Formula	System	Method	Average Si-Si bond length to the surface before the kick [Å]	Si–Br distance inside the group before the recoil kick [Å]	net Bader charge on the group before the kick [e]
initially clean Si(100)-p(2×2) (asymmetric dimers) with 5.1 Br/nm² added	recoil ejection of SiBr from the surface, SiBr with 3 Si-Si bonds to the surface given a translational kick straight out along the normal, its Si starting 2.10 Å under the highest atom, in a 1.18 nm² cell at 0 K	r2SCAN	2.37	2.23	0.01